First-principles data

At the HSE06 hybrid DFT level, N on O's site next to a vacancy of La in hexagonal La2O3 [P-3m1] (charge -3, spin 1/2, on the O site with 6 La at a mean 2.73 Å, about C1 symmetry, nucleus: La with 6 O at 2.37 to 2.78 Å and 1 N at 2.42 Å, 2.42 Å from the atom with the most spin) (remark: the isotropic part lacks core polarization) shows a ¹³⁹La isotropic hyperfine coupling constant of 269 MHz and an anisotropic ¹³⁹La hyperfine coupling constant b (A∥ = a + 2b) of 65.8 MHz.